wurtzite AlN (P63mc), under -0.5% of biaxial strain in the (0001) plane; vdW-DF-cx; computed widest DOS gap near the Fermi level E<sub>F</sub> 4.438 eV; computed energy gap between occupied and unoccupied states 4.438 eV; vs experimental value: unstrained AlN (hexagonal, P63mc): band gap = 6.28 eV (0 K)
SiGe (R-3m), Sn substituting for Ge (next to 4 Ge), 1 in 16; PW91; computed widest DOS gap near the Fermi level E<sub>F</sub> 0.292 eV; computed energy gap between occupied and unoccupied states 0.292 eV; vs experimental value: Si0.5Ge0.5 (alloy, amorphous): optical gap = 1.45 eV (film, hydrogenated a-Si,Ge:H, about 50 at.% Ge, glow discharge, Tauc plot)
MoSe<sub>2</sub>, neutral Se antisite on the Mo site (SeMo) in a sheet, 36 atoms per supercell; DFT-HSE06 (remark: doubtful); computed widest DOS gap near the Fermi level E<sub>F</sub> 0.695 eV
HfZrO<sub>4</sub> (Pmmn, no. 59), neutral Hf antisite on the Zr site (HfZr), 48 atoms per supercell; DFT-PBE; computed widest DOS gap near the Fermi level E<sub>F</sub> 4.236 eV; computed energy gap between occupied and unoccupied states 4.236 eV